Calculated properties

Compound & Symmetry & Theory & Result & experiment \\
\hline
Ba$_{8}$Ta$_{14}$WTcO$_{48}$ & No. 5 & r2SCAN & shear modulus 38 GPa & - \\
Sc$_{9}$Hf$_{11}$C$_{4}$N$_{16}$ & No. 12 & r2SCAN & shear modulus 192 GPa; Young's modulus 458 GPa & - \\
Hf$_{4}$AsN$_{4}$Te & No. 164 & r2SCAN & shear modulus 65 GPa; Young's modulus 169 GPa & - \\
Mg$_{2}$ScSbN$_{4}$ & No. 15 & r²SCAN+rVV10 & shear modulus 144 GPa; Young's modulus 341 GPa & - \\
AlTe & No. 194 & r²SCAN+rVV10 & shear modulus 16 GPa; Young's modulus 39 GPa & - \\
ZnAl$_{2}$GeP$_{4}$ & No. 82 & r2SCAN & shear modulus 53 GPa; Young's modulus 133 GPa & - \\
SnSiO$_{3}$ & No. 13 & r2SCAN & shear modulus 34 GPa; Young's modulus 81 GPa & - \\
GeO2 & I4/m & r2SCAN & shear modulus 103 GPa; Young's modulus 264 GPa & GeO2 (amorphous, vitreous): shear modulus 18.9 GPa (77 K), Young's modulus 45 GPa (77 K) \\
LaSCl & F-43m & r²SCAN+rVV10 & shear modulus 24 GPa; Young's modulus 65 GPa & - \\
Ag$_{2}$Te$_{3}$O$_{8}$ & No. 19 & r2SCAN & shear modulus 31 GPa; Young's modulus 71 GPa & - \\
TlIn$_{2}$F$_{7}$ & No. 71 & r²SCAN+rVV10 & shear modulus 32 GPa; Young's modulus 83 GPa & - \\
Tl$_{4}$Ru$_{4}$O$_{13}$ & No. 51 & r2SCAN & shear modulus 83 GPa; Young's modulus 210 GPa & - \\
TlNi$_{2}$GeO$_{3}$(AsO$_{4}$) & No. 148 & r²SCAN+U+rVV10 & shear modulus 29 GPa; Young's modulus 76 GPa & - \\
K$_{2}$Ta$_{3}$S$_{6}$ & No. 193 & r2SCAN & shear modulus 39 GPa; Young's modulus 99 GPa & - \\
Ta$_{2}$CS & No. 164 & r2SCAN & shear modulus 45 GPa; Young's modulus 113 GPa & - \\
Ni$_{2}$Pt$_{3}$ & No. 166 & r2SCAN & shear modulus 95 GPa; Young's modulus 251 GPa & - \\